DFT results

We ran rev-vdW-DF2 on the reaction MoO2Br2* → MoOBr2* + O* on Si-terminated tetragonal MoSi2(112) precovered with 7.3 H per nm² (1.24 nm² cell) (remark: the surface itself rearranges; the layer rearranges into a higher form than its reference, and a lower one may exist) and found that its Mo-O bond length in the transition state (breaking bond) is 2.72 Å, its TS imaginary mode frequency with a frozen slab (absolute value) is 183 cm⁻¹, its net charge on the adsorbate at the saddle point (Bader partitioning) is -3.06 e and its ZPE difference between transition state and initial state is -0.02 eV.